According to r2SCAN + dilute-defect thermodynamics, W_Si antisite paired with an Si interstitial in WSi₂ (space group I4/mmm) (minimum-energy arrangement from the configurations searched) (remark: not checked against measurements; may not be converged with the cell's size) has an effective formation energy at 300 °C in the stoichiometric crystal of 9.80 eV, an apparent defect formation energy at 300 °C, 0.2 at.% excess Si of 11.81 eV and an apparent defect formation energy at 300 °C, 0.2 at.% excess W of 6.31 eV.